DFT results

1. La1 O1 S1 (Cmce): r2SCAN meta-GGA ΔH_f -2.95 eV per atom